First-principles data

When RuSc2Tc (space group Fm-3m) is calculated with r²SCAN with the coupling to phonons, the linear specific heat coefficient at the r2SCAN level is 18.97 mJ/(mol K²).
We ran HSE06 on KInO2 (space group R-3m) and found that its calculated bandgap energy is 3.73 eV.